Simulation summary

PBEsol on HSE06 geometries predicts that the mean line of the regular P atoms inside the InP in a stack of HfO2 on In-terminated InP(001) (remark: one small model of the interface) has a std. dev. over atoms of the initial-state P 2p BE shift of 0.04 eV.